{"formula": "Cs2Na3Br5", "sg": "C2/m", "xc": "SCAN", "remark": "doubtful", "direction-averaged hole mass m_h (harmonic mean) [m_e]": 1.572}